Calculated properties

TlEuI$_{3}$ (#63) | r2SCAN+rVV10 | E$_{form}$: -1.41 eV atom⁻¹
Pt$_{2}$AgB (#166) | r2SCAN meta-GGA | 450 nm reflectance: 41 % | 550 nm reflectance: 48 % | 633 nm reflectance: 61 % | 650 nm reflectance: 62 %
La$_{2}$CuSb$_{4}$ (#115) | r2SCAN+rVV10 | unscreened Drude ħω_p: 4.45 eV | minimum unscreened plasma energy over polarizations: 1.36 eV | energy of the lowest-lying plasmon: 14.69 eV | percentage of solar radiation absorbed by an opaque slab: 46 % | visible light transmittance of a 10 nm film: 38 % | spectral extent of optical hyperbolicity: 0.36 eV
Ba8IrPt3 (R-3m) | r2SCAN+rVV10 | unscreened Drude ħω_p: 2.54 eV | minimum unscreened plasma energy over polarizations: 2.41 eV | energy of the lowest-lying plasmon: 6.20 eV | percentage of solar radiation absorbed by an opaque slab: 59 % | visible light transmittance of a 10 nm film: 49 % | spectral extent of optical hyperbolicity: 0.00 eV
AlSbTe$_{3}$ (#11) | r2SCAN+rVV10 | average volume per atom: 35.5 Å³ per atom
Mo$_{4}$Fe$_{2}$C (#227) | r2SCAN meta-GGA (remark: metallic, and in good metals electrons carry most of the heat) | B/G ratio: 2.14 | longitudinal wave speed c$_{L}$: 6.75 km/s | shear-wave speed c$_{s}$: 3.62 km/s | Debye velocity: 4.04 km/s | θ$_{Debye}$: 512 K | κ$_{min}$: 1.4 W/m·K
Nb2FeRuSb2 (Pm) | r2SCAN meta-GGA | density of states effective mass for electrons: 0.67 m_e | effective density of states in the conduction band at 300 K: 1.4e+19 per cm³ | ΔE to next CB: 0.00 eV | hole effective mass m$_{h}$*: 0.94 m_e | valence-band density-of-states effective mass: 1.3 m_e | valence-band effective DOS at 300 K: 3.6e+19 per cm³
Lu$_{3}$PtAl$_{3}$Si$_{2}$ (#189) | r2SCAN meta-GGA | average volume per atom: 18.2 Å³ per atom
SrMnRhGe$_{2}$ (#119) | r2SCAN meta-GGA | E$_{form}$: -0.63 eV atom⁻¹
C13H15Fe2O6PS2 (P-1) | r2SCAN+rVV10 | distance between the nearest hydrogen and carbon atoms: 1.09 angstrom | distance between the nearest carbon and oxygen atoms: 1.15 angstrom | distance between the nearest iron and carbon atoms: 1.73 angstrom | distance between the nearest carbon and phosphorus atoms: 1.81 angstrom | distance between the nearest carbon and sulfur atoms: 1.86 angstrom
Li$_{4}$VN$_{3}$ (#73) | r2SCAN meta-GGA | ΔE$_{hull}$: 0.0 meV per atom | energy of cohesion: 4.16 eV atom⁻¹ | volumetric mass density: 2.67 g/cm^3
LiFe(CO$_{3}$)(SO$_{4}$) (#4) | r2SCAN+U shifted to the HSE06 gap | n (E ∥ b, λ = 589 nm): 1.58 | 589 nm index of refraction with vibration direction approximately normal to (100): 1.59 | principal index of refraction at λ = 589 nm with vibration direction 5° from c: 1.73